Within DFT-PBE, Ta5NbHgSn (Pmm2) is found to have an alloy formation enthalpy from the Pm3̄ parent compounds Nb₆HgSn and Ta₆HgSn of -1.102 meV atom⁻¹.